Computed values

| Formula | Space group | Method | Result |
|---|---|---|---|
| tetragonal intermetallic Y5Rh4In | P4/mmm, tetragonal | r2SCAN | free-carrier plasma energy without interband screening 3.92 eV; lowest principal unscreened plasma frequency 3.87 eV; first (lowest) plasmon energy 11.46 eV; −Re(ε)/Im(ε) at a wavelength of 633 nm 0.21; solar absorptance at zero transmittance 42 %; light transmittance τv of a 10 nm layer 39 % |
| monoclinic Y6AsTe3Se2 | C2/m, monoclinic | r²SCAN+rVV10 | free-carrier plasma energy without interband screening 3.24 eV; lowest principal unscreened plasma frequency 2.36 eV; first (lowest) plasmon energy 16.20 eV; −Re(ε)/Im(ε) at a wavelength of 633 nm 0.36; solar absorptance at zero transmittance 51 %; light transmittance τv of a 10 nm layer 63 % |
| tetragonal intermetallic Y2Pd5In | I4mm, tetragonal | r2SCAN | free-carrier plasma energy without interband screening 3.36 eV; lowest principal unscreened plasma frequency 3.28 eV; first (lowest) plasmon energy 10.95 eV; −Re(ε)/Im(ε) at a wavelength of 633 nm 0.13; solar absorptance at zero transmittance 41 %; light transmittance τv of a 10 nm layer 28 % |
| Ag5In2Ga4 | C2/m | r2SCAN | free-carrier plasma energy without interband screening 6.02 eV; lowest principal unscreened plasma frequency 5.63 eV; first (lowest) plasmon energy 10.98 eV; −Re(ε)/Im(ε) at a wavelength of 633 nm 1.1; solar absorptance at zero transmittance 21 %; light transmittance τv of a 10 nm layer 17 % |
| monoclinic intermetallic Pt6Ag5 | C2/m, monoclinic | r2SCAN | free-carrier plasma energy without interband screening 4.44 eV; lowest principal unscreened plasma frequency 3.11 eV; first (lowest) plasmon energy 23.06 eV; −Re(ε)/Im(ε) at a wavelength of 633 nm 0.65; solar absorptance at zero transmittance 30 %; light transmittance τv of a 10 nm layer 24 % |
| Sc6Ge2AsTe3 | C2/m | r2SCAN | free-carrier plasma energy without interband screening 2.92 eV; lowest principal unscreened plasma frequency 2.55 eV; first (lowest) plasmon energy 16.57 eV; interband absorption onset energy 0.59 eV; solar absorptance at zero transmittance 59 %; light transmittance τv of a 10 nm layer 37 % |
| tetragonal intermetallic Fe4Co | I4/mmm, tetragonal | r2SCAN | free-carrier plasma energy without interband screening 6.34 eV; lowest principal unscreened plasma frequency 6.08 eV; first (lowest) plasmon energy 7.01 eV; −Re(ε)/Im(ε) at a wavelength of 633 nm 0.09; solar absorptance at zero transmittance 39 %; light transmittance τv of a 10 nm layer 24 % |
| tetragonal Ag3TeS4 | I-42m, tetragonal | r²SCAN+rVV10 | free-carrier plasma energy without interband screening 1.86 eV; lowest principal unscreened plasma frequency 1.26 eV; first (lowest) plasmon energy 14.73 eV; solar absorptance at zero transmittance 69 %; light transmittance τv of a 10 nm layer 43 %; bandwidth of hyperbolic dispersion 0.00 eV |
| orthorhombic intermetallic SrPdIn2 | Cmcm, orthorhombic | r2SCAN | free-carrier plasma energy without interband screening 4.42 eV; lowest principal unscreened plasma frequency 3.86 eV; first (lowest) plasmon energy 10.92 eV; −Re(ε)/Im(ε) at a wavelength of 633 nm 0.12; solar absorptance at zero transmittance 40 %; light transmittance τv of a 10 nm layer 28 % |
| Fe4Pt5 | I4/mmm | r2SCAN | free-carrier plasma energy without interband screening 5.33 eV; lowest principal unscreened plasma frequency 5.20 eV; −Re(ε)/Im(ε) at a wavelength of 633 nm 0.17; solar absorptance at zero transmittance 35 %; light transmittance τv of a 10 nm layer 15 %; bandwidth of hyperbolic dispersion 0.00 eV |
| tetragonal ScNi5Sb (scandium nickel antimonide) | P4/mmm, tetragonal | r2SCAN | free-carrier plasma energy without interband screening 2.47 eV; lowest principal unscreened plasma frequency 2.26 eV; first (lowest) plasmon energy 14.26 eV; −Re(ε)/Im(ε) at a wavelength of 633 nm 0.43; solar absorptance at zero transmittance 37 %; light transmittance τv of a 10 nm layer 19 % |
| rhombohedral intermetallic Ni4Ga3Al | R3, rhombohedral | r2SCAN | free-carrier plasma energy without interband screening 3.16 eV; lowest principal unscreened plasma frequency 3.10 eV; first (lowest) plasmon energy 17.84 eV; solar absorptance at zero transmittance 44 %; light transmittance τv of a 10 nm layer 20 %; bandwidth of hyperbolic dispersion 0.00 eV |
| rhombohedral intermetallic In6Al7 | R-3m, rhombohedral | r2SCAN | free-carrier plasma energy without interband screening 9.00 eV; lowest principal unscreened plasma frequency 8.76 eV; first (lowest) plasmon energy 12.66 eV; −Re(ε)/Im(ε) at a wavelength of 633 nm 3.8; solar absorptance at zero transmittance 7 %; light transmittance τv of a 10 nm layer 11 % |
| hexagonal intermetallic TiVNi6 | P-6m2, hexagonal | r2SCAN | free-carrier plasma energy without interband screening 2.53 eV; first (lowest) plasmon energy 11.25 eV; −Re(ε)/Im(ε) at a wavelength of 633 nm 0.02; solar absorptance at zero transmittance 35 %; light transmittance τv of a 10 nm layer 10 %; bandwidth of hyperbolic dispersion 0.00 eV |
| monoclinic SrAu3Ge2 (strontium gold germanide) | C2/m, monoclinic | r2SCAN | free-carrier plasma energy without interband screening 4.25 eV; lowest principal unscreened plasma frequency 3.28 eV; first (lowest) plasmon energy 13.08 eV; −Re(ε)/Im(ε) at a wavelength of 633 nm 0.24; solar absorptance at zero transmittance 41 %; light transmittance τv of a 10 nm layer 30 % |
| cubic intermetallic MgNi4Sn | F-43m, cubic | r2SCAN | free-carrier plasma energy without interband screening 4.15 eV; first (lowest) plasmon energy 15.42 eV; −Re(ε)/Im(ε) at a wavelength of 633 nm 0.61; solar absorptance at zero transmittance 35 %; light transmittance τv of a 10 nm layer 33 %; avg. Im ε_inter for λ from 800 to 2500 nm 50 |
| BaAu12Al6 | R-3m | r2SCAN | free-carrier plasma energy without interband screening 5.20 eV; lowest principal unscreened plasma frequency 4.80 eV; −Re(ε)/Im(ε) at a wavelength of 633 nm 1.3; solar absorptance at zero transmittance 22 %; light transmittance τv of a 10 nm layer 27 %; bandwidth of hyperbolic dispersion 0.00 eV |
| Ca2RhPt3As4 | P-4m2 | r2SCAN | free-carrier plasma energy without interband screening 3.65 eV; lowest principal unscreened plasma frequency 2.89 eV; first (lowest) plasmon energy 17.72 eV; −Re(ε)/Im(ε) at a wavelength of 633 nm 0.55; solar absorptance at zero transmittance 44 %; light transmittance τv of a 10 nm layer 39 % |
| rhombohedral intermetallic PaPu2Zn6 | R-3m, rhombohedral | r2SCAN | free-carrier plasma energy without interband screening 3.02 eV; lowest principal unscreened plasma frequency 2.55 eV; first (lowest) plasmon energy 14.07 eV; −Re(ε)/Im(ε) at a wavelength of 633 nm 0.10; solar absorptance at zero transmittance 38 %; light transmittance τv of a 10 nm layer 15 % |
| tetragonal intermetallic Ti2RhSn | P4/mmm, tetragonal | r2SCAN | free-carrier plasma energy without interband screening 3.76 eV; lowest principal unscreened plasma frequency 2.44 eV; first (lowest) plasmon energy 16.49 eV; −Re(ε)/Im(ε) at a wavelength of 633 nm 0.06; solar absorptance at zero transmittance 41 %; light transmittance τv of a 10 nm layer 27 % |
| LaRh3Zn2 | P6/mmm | r2SCAN | free-carrier plasma energy without interband screening 4.35 eV; lowest principal unscreened plasma frequency 3.56 eV; first (lowest) plasmon energy 8.14 eV; −Re(ε)/Im(ε) at a wavelength of 633 nm 0.51; solar absorptance at zero transmittance 36 %; light transmittance τv of a 10 nm layer 29 % |
| tetragonal intermetallic La2Rh5Zn2In | P4/mbm, tetragonal | r2SCAN | free-carrier plasma energy without interband screening 3.75 eV; lowest principal unscreened plasma frequency 2.56 eV; first (lowest) plasmon energy 11.41 eV; −Re(ε)/Im(ε) at a wavelength of 633 nm 0.07; solar absorptance at zero transmittance 44 %; light transmittance τv of a 10 nm layer 29 % |
| orthorhombic intermetallic LaPd2Zn10 | Fmmm, orthorhombic | r2SCAN | free-carrier plasma energy without interband screening 5.10 eV; lowest principal unscreened plasma frequency 4.77 eV; first (lowest) plasmon energy 11.98 eV; −Re(ε)/Im(ε) at a wavelength of 633 nm 0.71; solar absorptance at zero transmittance 27 %; light transmittance τv of a 10 nm layer 24 % |
| cubic V6IrGe (vanadium iridium germanide) | Pm-3, cubic | r2SCAN | free-carrier plasma energy without interband screening 2.96 eV; first (lowest) plasmon energy 22.26 eV; −Re(ε)/Im(ε) at a wavelength of 633 nm 0.15; solar absorptance at zero transmittance 34 %; light transmittance τv of a 10 nm layer 12 %; avg. Im ε_inter for λ from 800 to 2500 nm 60 |